DFT results

Formula; System; Functional; Remark; Theoretical electronic band gap (counting any defect levels) [eV]
wurtzite Al0.67Sc0.33N with Mg on 2.08% of the cation sites and Hf on 2.08% of the cation sites; stress-free, one quasi-random Al30Sc16HfMgN48 cell; r2SCAN meta-GGA; the same calculation in HSE06 missed its lab check; 3.78
monoclinic (P21/c) Hf0.5Zr0.5O2 with Ti on 6.25% of the cation sites; clamped to the polar phase's (001) plane at +3% biaxial strain, in its own lowest orientation, one quasi-random Hf15Zr15Ti2O64 cell; r2SCAN meta-GGA; not checked against measurements; 3.46